When monoclinic calcium iron nickel carbide (Ca4FeNi2C5) in C2/m is calculated with GGA-PBEsol (remark: not the ground state), the mean bond length at the Ni site for 2-fold coordination is 1.802 Å.
We ran r²SCAN on Ca8Cu3Ni in Pm and found that its mean bond length at the Ni site for 2-fold coordination is 2.426 Å and its mean bond length at the Cu site for 2-fold coordination is 2.450 Å.
We ran r²SCAN on monoclinic Y4Ni3RuGa intermetallic in Cm and found that its mean bond length at the Ni site for 2-fold coordination is 2.441 Å and its mean bond length at the Ru site for 2-fold coordination is 2.482 Å.